1. triclinic C20H24CdCl2N4O10 [P-1]: r2SCAN+rVV10 shifted to the HSE06 gap calculated onset–gap separation (E_onset − E_gap) 0.05 eV, direct-transition absorption onset at α = 10 × 10⁴ cm⁻¹ 2.85 eV, direct-transition absorption coefficient α(589 nm) 0.00 per μm, ideal solar cell efficiency η (thickness L = 0.5 μm, direct absorption) 7.0 %
2. Sr5(PO4)3Cl [P63/m]: r2SCAN + spin-orbit coupling SOC-induced valence-band spin splitting 0.00 meV, valence-band spin-splitting strength α_v 0.00 eV Å, spin-splitting energy ΔE (CB) 0.00 meV, conduction-band spin-splitting constant α 0.00 eV Å
3. orthorhombic Ca2PdPtZn [Imm2]: r2SCAN (remark: metallic, and in good metals electrons carry most of the heat) B/G 2.35, longitudinal sound velocity 4.15 km/s, v_t 2.16 km/s, v_m 2.42 km/s, T_Debye 261 K, κ_min 0.62 W/mK
4. monoclinic Ca2InBi6 [C2/m]: r2SCAN+rVV10 46 component of the elastic stiffness tensor in Voigt notation -9.3 GPa
5. monoclinic BiFe2GaO6 [C2/c]: HSE06 calculated min. direct gap 3.52 eV, calculated energy gap including spin-orbit interaction 3.13 eV
6. GePS [Pnna]: r2SCAN+rVV10 ΔE_f -0.23 eV/atom
7. monoclinic Ba6Sb2PS [P2_1/c]: HSE06 calculated E_gap 0.00 eV
8. monoclinic LiHgPuO5 [C2/c]: r2SCAN calculated min. direct gap 1.34 eV, calculated energy gap including spin-orbit interaction 1.02 eV
9. orthorhombic RbLiNpTe3 [Cmcm]: r2SCAN+rVV10 4p orbital population per Rb atom (occupied states) 6.0, band center ε_4p − E_VBM of occupied Rb states -10.62 eV, 6d orbital population per Np atom (occupied states) 2.4, 5f orbital population per Np atom (occupied states) 4.0, band center ε_5f − E_VBM of occupied Np states -0.78 eV, 5s orbital population per Te atom (occupied states) 1.7
10. triclinic C15H9BF2O3 [P-1]: r2SCAN+rVV10 ΔE(VB1–VB2) 0.21 eV
11. orthorhombic Ca4(CN2)N2 [Pnma]: r2SCAN shifted to the HSE06 gap direct-transition absorption onset at α = 1 × 10⁴ cm⁻¹ 3.10 eV, calculated onset–gap separation (E_onset − E_gap) 0.31 eV, direct-transition absorption onset at α = 10 × 10⁴ cm⁻¹ 3.65 eV, direct-transition absorption coefficient α(589 nm) 0.00 per μm, ideal solar cell efficiency η (thickness L = 0.5 μm, direct absorption) 3.5 %
12. tetragonal VGa [P4/mmm]: r2SCAN reflectivity (450 nm) 53 %, reflectivity (550 nm) 50 %, reflectivity (633 nm) 48 %, reflectivity (650 nm) 48 %
13. hexagonal Ti4AuSiC2 [P-6m2]: r2SCAN CIE L* 76, colour parameter a* -5, CIELAB b* (+ yellow, − blue) 4, CIELAB chroma 6
14. triclinic CsMgFe2Cl8 [P-1]: r2SCAN+U+rVV10 shifted to the HSE06 gap calculated onset–gap separation (E_onset − E_gap) 0.12 eV, direct-transition absorption onset at α = 10 × 10⁴ cm⁻¹ 3.56 eV, direct-transition absorption coefficient α(589 nm) 0.00 per μm, ideal solar cell efficiency η (thickness L = 0.5 μm, direct absorption) 11.7 %
15. cubic ordered ScSe0.25S0.75 [Pm-3m]: r2SCAN volume per atom 18.4 Å^3/atom
16. orthorhombic V2O2(AsO4) [P2_12_12_1]: r2SCAN+U principal EFG component V_zz at the As site -4.44 ×10²¹ V/m², quadrupole asymmetry parameter for arsenic 0.41, As quadrupolar coupling constant C_Q (absolute value) 33.4 MHz, highest As NQR frequency 17.1 MHz
17. tetragonal V2Ga [I4/mmm]: r2SCAN net spin moment 0.00 μB per atom
18. KPdPuSe3 [Cmcm]: r2SCAN+rVV10 ΔE_f -1.28 eV/atom
19. tetragonal La2Au4Zn3Ga [P-4m2]: r2SCAN interband contribution to ε_2 at 0.5 eV 102, interband contribution to ε_2 at 0.75 eV 65, interband contribution to ε_2 at 1 eV 49, interband contribution to ε_2 at 1.25 eV 28, interband contribution to ε_2 at 1.5 eV 24, interband contribution to ε_2 at 2 eV 14
20. Cs3Sc3ZrS8 [R-3m]: r2SCAN+rVV10 Bader volume averaged over Cs sites 34.1 Å3, Bader volume averaged over Sc sites 10.2 Å3, Bader volume averaged over Zr sites 12.5 Å3, Bader volume averaged over S sites 30.4 Å3
21. VMoPt2 [Cmmm]: r2SCAN absolute local spin moment on V including SOC 1.31 μB, absolute local spin moment on Mo including SOC 0.34 μB
22. orthorhombic Rh3PdGe2 [Pmc2_1]: r2SCAN (remark: metallic, and in good metals electrons carry most of the heat) B/G 3.34, longitudinal sound velocity 5.03 km/s, v_t 2.33 km/s, v_m 2.62 km/s, T_Debye 323 K, κ_min 0.92 W/mK
23. trigonal KInSiF6 [P312]: r2SCAN 3p orbital population per K atom (occupied states) 6.0, band center ε_3p − E_VBM of occupied K states -11.16 eV, 5s orbital population per In atom (occupied states) 1.9, band center ε_5s − E_VBM of occupied In states -0.66 eV, 5p orbital population per In atom (occupied states) 0.3, band center ε_5p − E_VBM of occupied In states -4.02 eV
24. Sr11Ir4O24 [I41/a]: r2SCAN density of states at the Fermi level 0.35 per eV per atom